Computed values

Compound	Method	Remark	Result
one Co adatom at the triangular-microfaceted B step of the Pd(111) surface	transition-state theory on r2SCAN+rVV10 with PBEsol's prefactor	this method missed its lab check on barriers; the adatom is metastable, as it's lower once it enters or rearranges the surface; the slab's magnetism may be an artefact; the prefactor is assumed, and may be tenfold off	exchange rate per path for step descent at 25 °C 4.8e+09 s⁻¹; exchange rate per path for step descent at 100 °C 1.7e+10 s⁻¹; exchange rate per path for step descent at 250 °C 7.6e+10 s⁻¹
one Zn adatom at the triangular-microfaceted B step of the Rh(111) surface	transition-state theory on RPBE with PBEsol's prefactor	the same calculation in r2SCAN+rVV10 missed its lab check on barriers; the prefactor is assumed, and may be tenfold off	exchange rate per path for step descent at 25 °C 60 s⁻¹; exchange rate per path for step descent at 100 °C 7800 s⁻¹; exchange rate per path for step descent at 250 °C 2e+06 s⁻¹; exchange rate per path for step descent at 400 °C 4.3e+07 s⁻¹
single bismuth adatom at an A-type step, with its square microfacet, on Al(111)	transition-state theory on RPBE with r2SCAN+rVV10's prefactor	the same calculation in r2SCAN+rVV10 missed its lab check on barriers; the prefactor is assumed, and may be tenfold off	exchange rate per path for step descent at 25 °C 43000 s⁻¹; exchange rate per path for step descent at 100 °C 1.4e+06 s⁻¹; exchange rate per path for step descent at 250 °C 7.3e+07 s⁻¹; exchange rate per path for step descent at 400 °C 6.6e+08 s⁻¹
one In adatom at the triangular-microfaceted B step of the Au(111) surface	transition-state theory on RPBE with r2SCAN+rVV10's prefactor	the same calculation in r2SCAN+rVV10 missed its lab check on barriers; the prefactor is assumed, and may be tenfold off	exchange rate per path for step descent at 25 °C 2e+08 s⁻¹; exchange rate per path for step descent at 100 °C 1.1e+09 s⁻¹; exchange rate per path for step descent at 250 °C 8.2e+09 s⁻¹; exchange rate per path for step descent at 400 °C 2.5e+10 s⁻¹